Calculated properties

## TiBi₂PbO₆ (R3, No. 146)
MACE-MPA-0 (machine-learned potential) results
lowest optical-branch frequency at the BZ center (negative for an imaginary mode): 63.89 cm⁻¹

## chalcostibite CuSbS2 (Pnma), +3.6% uniaxial strain along [100], other dimensions held
PET-OMat-S (machine-learned potential) results
lowest optical-branch frequency at the BZ center (negative for an imaginary mode): 36.66 cm⁻¹

## CuZrGe (P-62m, No. 189)
DFT-PBEsol results
lowest optical-branch frequency at the BZ center (negative for an imaginary mode): 115.3 cm⁻¹
phonon resistivity ρph perpendicular to c at T = 300 K: 274.4 uOhm cm
c-axis ρe-ph at 300 K: 58.30 uOhm cm
λe-ph: 0.624
mean free path of electrons at 300 K: 2.002 nm

## Cd₄MgS₂Se₃ (R3m, No. 160)
hybrid DFT (HSE06) results
lowest optical-branch frequency at the BZ center (negative for an imaginary mode): 26.75 cm⁻¹

## Sr4As2ClBr (P2/m), -1% biaxial strain in the (100) plane
DFT-PBEsol results
lowest optical-branch frequency at the BZ center (negative for an imaginary mode): 54.66 cm⁻¹

## Pt2Mo-type Ni₂V (Immm, No. 71), (001) biaxial strain, ε = -2.4%
PET-OMAD-S (machine-learned potential) results
lowest optical-branch frequency at the BZ center (negative for an imaginary mode): 204.7 cm⁻¹

## SnS₂ (Fd-3m, No. 227), under uniaxial strain of -3.6% in the [001] direction
hybrid DFT (HSE06) results
lowest optical-branch frequency at the BZ center (negative for an imaginary mode): 61.34 cm⁻¹

## B₃As₂Sb (P3m1, No. 156), (10-10) biaxial strain, ε = -1.5%
DFT-PBEsol results
lowest optical-branch frequency at the BZ center (negative for an imaginary mode): 96.60 cm⁻¹
average κL at 300 K: 331.9 W/mK
κL (⊥ c, 300 K): 404.1 W/mK
phonon thermal conductivity along the c-axis at 300 K: 187.5 W/mK
average κL at 300 K (isotopically pure): 389.3 W/mK

## cubic spinel In₂CdO₄, (110) biaxial strain, ε = -1%
DFT-PBEsol results
lowest optical-branch frequency at the BZ center (negative for an imaginary mode): 79.00 cm⁻¹

## Sn₃SiGe₄ (Amm2, No. 38)
SevenNet-0 (machine-learned potential) results
lowest optical-branch frequency at the BZ center (negative for an imaginary mode): 35.82 cm⁻¹

## Ni2Fe3 (Immm)
MEAM (force field) results
lowest optical-branch frequency at the BZ center (negative for an imaginary mode): -48.62 cm⁻¹

## Ru₂TbB₂ (I4/mmm, No. 139), ε = -1.5% along [110], all other strain components zero
PET-OMat-S (machine-learned potential) results
lowest optical-branch frequency at the BZ center (negative for an imaginary mode): 96.22 cm⁻¹